First-principles data

We ran r²SCAN on a Cl-for-F substitution in HfVF$_6$ (space group Fm$\bar{3}$m) (4.17% Cl) and found that its total spin magnetic moment of the cell is 12 μ_B and its highest spin magnetic moment among all atomic sites is 2.407 μ_B.
We ran r²SCAN on a Pb-for-Ga substitution in Pd$_4$Ga$_3$Ge (space group R3) (1 in 12) and found that its average DOS within approximately ±0.4 eV of the Fermi level is 0.253 states/eV per atom.
When K4ZnSb2 (space group R-3m) is calculated with r²SCAN, the calculated largest E$_g$ near the Fermi energy is 1.319 eV and the calculated energy gap between occupied and unoccupied states is 1.319 eV.
When URe3O12 (space group Im-3m) is calculated with MACE-MPA-0 (machine-learned potential), the polycrystalline shear modulus in the Voigt-Reuss-Hill approximation is 77.03 GPa, the E$_{Hill}$ is 202.7 GPa, the highest Γ-point phonon frequency of the simulation cell is 941.1 cm-1, the Poisson's ratio (Hill) is 0.315, the polycrystalline longitudinal elastic wave velocity v$_l$ is 6.430 km s⁻¹ and the polycrystalline transverse sound velocity is 3.339 km s⁻¹.
We ran HSE on a Pb-for-In substitution (next to 1 P and 3 Sb) in In$_3$Ga$_3$PSb$_5$ (space group Cm) (1 in 9) (remark: doubtful) and found that its substitution energy E$_{sub}$ is 1.37 eV.
When a Bi-for-Ti substitution in AlB2-type titanium diboride (1 in 8) is calculated with HSE, the average DOS within approximately ±0.4 eV of the Fermi level is 0.168 states/eV per atom.
When O substituting for F (site 1 of 3) in SnF3 (space group C2/c) (1 in 36) is calculated with GGA-PBEsol, the total spin magnetic moment of the cell is 1 μ_B and the highest spin magnetic moment among all atomic sites is 0.175 μ_B.
When a Pb-for-Al substitution in A15 triniobium aluminide (1 in 8) is calculated with r²SCAN, the substitution energy E$_{sub}$ is 1.00 eV.
When the (11-20) surface of MoRuGe (space group P-6m2) (4.2 Å film) is calculated with HSE, the average DOS within approximately ±0.2 eV of the Fermi level is 0.474 states/eV per atom.
When a neutral Ba-site vacancy (12-fold site) in Ba$_3$Er$_2$O$_5$Cl$_2$ (space group I4/mmm) (24-atom cell, from the pure elements) is calculated with r²SCAN, the formation energy is 8.19 eV.
We ran HSE on a neutral Pd-on-Pt antisite in RhPtPdSn (space group Pmmm) (32-atom cell) and found that its average DOS within approximately ±0.4 eV of the Fermi level is 0.612 states/eV per atom.
We ran mBEEF on the (110) surface of HfNbMn2 (space group Fm-3m) (8.7 Å film) (remark: doubtful: it includes the strain energy of another functional's geometry) and found that its surface energy σ is 2.27 J/m².
We ran MS0 on a neutral Ti-on-Au antisite in Ti$_6$PtAu (space group Pm$\bar{3}$) (32-atom cell) and found that its average DOS within approximately ±0.4 eV of the Fermi level is 1.206 states/eV per atom.
When Nb$_4$NiAs(1 0 1) surface (space group P4/mcc) (3.9 Å film) is calculated with r²SCAN, the work function Φ is 4.07 eV.
We ran rVV10 on a neutral S-site vacancy (site 4 of 4) in NbWS$_2$Se$_2$ (space group Cm) (24-atom cell, from the pure elements) and found that its formation energy is 3.56 eV.
When Al$_3$As$_2$Sb (space group P1) is calculated with DFT-LDA, the calculated largest E$_g$ near the Fermi energy is 0.922 eV and the calculated energy gap between occupied and unoccupied states is 0.922 eV.
We ran GGA-PBEsol on a neutral Ge-site vacancy (site 2 of 7) in ordered Ge$_{1.75}$Si$_{0.25}$C (space group P3m1) (36-atom cell, from the pure elements) and found that its formation energy is -2.07 eV.
When a Ta-for-Fe substitution in L10 NiFe (space group P4/mmm) (1 in 16) is calculated with r2SCAN+rVV10, the substitution energy E$_{sub}$ is 0.08 eV.
We ran r²SCAN on a neutral Te-on-S antisite in In$_2$GeSTe$_2$ (space group P3m1) (24-atom cell) and found that its average DOS within approximately ±0.4 eV of the Fermi level is 0.325 states/eV per atom.
When Hf$_2$ZrC$_3$(1 1 0) surface (space group I4/mmm) (4.6 Å film) is calculated with GGA-PBEsol, the average DOS within approximately ±0.2 eV of the Fermi level is 0.143 states/eV per atom.
We ran HSE on a Te-for-Sb substitution in Al$_3$BP$_3$Sb (space group Amm2) (1 in 4) and found that its calculated largest E$_g$ near the Fermi energy is 1.278 eV and its calculated energy gap between occupied and unoccupied states is 0.000 eV.
We ran GGA-PBEsol on a Mg-for-Zn substitution in Ag$_4$Zn (space group C2/m) (1 in 7) and found that its substitution energy E$_{sub}$ is -0.47 eV.
When BaLa$_3$Sr$_4$Zn$_2$ (space group Amm2) is calculated with vdW-DF-cx (remark: doubtful: it includes the strain energy of another functional's geometry), the energy of mixing ΔE$_{mix}$ (reference states: Ba$_2$Sr$_2$Zn and La$_2$Sr$_2$Zn, both in space group I4/mmm) is -25.13 meV atom⁻¹.
We ran MACE-MPA-0 (machine-learned potential) on Sc$_6$Zn$_7$ (space group R$\bar{3}$m) and found that its mean atomic volume is 18.3 Å3/atom.
We ran r²SCAN on NiCu$_4$Al$_2$(11$\bar{2}$0) surface (space group R3m) (6.6 Å film) and found that its surface energy σ is 1.53 J/m².
We ran r²SCAN on a neutral Cs-site vacancy in CsNa$_2$H$_3$ (space group Immm) (30-atom cell) and found that its average outward displacement of the defect's nearest neighbors is 0.174 Å and its largest atomic shift in the host crystal is 0.229 Å.
We ran HSE on YbHg$_3$(10$\bar{1}$0) surface (space group P6$_3$/mmc) (11.2 Å film) (remark: doubtful: it includes the strain energy of another functional's geometry) and found that its surface energy σ is 0.54 J/m².
When a neutral Ga-site vacancy (site 1 of 3) in Ba$_2$ZnIn$_3$Ga$_4$ (space group P$\bar{4}$m2) (30-atom cell) is calculated with HSE, the average DOS within approximately ±0.4 eV of the Fermi level is 0.306 states/eV per atom.
We ran r2SCAN-L on Tl$_8$S$_2$TeSe (space group P$\bar{1}$) (remark: doubtful: it includes the strain energy of another functional's geometry) and found that its energy of mixing ΔE$_{mix}$ (reference states: Tl$_4$SSe and Tl$_4$STe, both in space group C2/m) is 1.824 meV atom⁻¹.
We ran rSCAN on a sheet of SnGeSeTe (space group Pm) (1 layer) (remark: doubtful) and found that its VBM depth below vacuum is 4.16 eV.
When the (110) surface of BaMgH4 (space group Cmcm) (7.9 Å film) is calculated with MS-B86bl, the VBM depth below vacuum is 3.48 eV.
When the (10-10) surface of Ca4RhAg3 (space group R-3m) (7.3 Å film) is calculated with HSEsol, the work function Φ is 2.92 eV.